## InMn2Rb2Cl7 [No. 139]
r2SCAN+U+rVV10 results
total magnetic moment per atom: 0.00 μB per atom

## CoLa2BaO5 [No. 71]
r2SCAN+U results
total magnetic moment per atom: 0.00 μB per atom

## monoclinic IrSrO3
r2SCAN results
total magnetic moment per atom: 0.20 μB per atom

## BaNi3 [R-3m]
r2SCAN results
total magnetic moment per atom: 0.13 μB per atom

## Pu2AcRb3O9 [No. 5]
r2SCAN+U results
total magnetic moment per atom: 0.00 μB per atom

## Fe2HfB2 [No. 139]
r2SCAN results
total magnetic moment per atom: 0.79 μB per atom

## In3NbTi4 [No. 139]
r2SCAN results
total magnetic moment per atom: 0.00 μB per atom

## PuLiSe2 [No. 166]
r2SCAN results
total magnetic moment per atom: 1.25 μB per atom

## Fr3Os2O8 [R-3m]
r2SCAN results
total magnetic moment per atom: 0.23 μB per atom

## Co2La2O3Se2 [No. 139]
r2SCAN results
total magnetic moment per atom: 0.00 μB per atom

## Mn2MgNa2O6 [No. 12]
r2SCAN+U results
total magnetic moment per atom: 0.55 μB per atom

## TiFeCoGe [F-43m]
r2SCAN results
total magnetic moment per atom: 0.00 μB per atom

## TiCo4Ir [F-43m]
r2SCAN results
total magnetic moment per atom: 1.16 μB per atom

## InNi2Se2S [No. 9]
r2SCAN results
total magnetic moment per atom: 0.00 μB per atom

## Zn2Rh4MnGe [No. 123]
r2SCAN results
total magnetic moment per atom: 0.00 μB per atom

## MnCrV4 [No. 123]
r2SCAN results
total magnetic moment per atom: 0.07 μB per atom